Computed values

the rubidium silver fluoride Rb2AgF5 (#123) (-1.5% uniaxial strain along [100]) was studied in r2SCAN meta-GGA, where its density of states N(E) averaged over approximately E_F ± 0.2 eV equals 0.632 states/eV per atom, its elastic strain energy equals 0.773 meV atom⁻¹ and its uniaxial stress (+ tensile, − compressive) equals -0.499 GPa.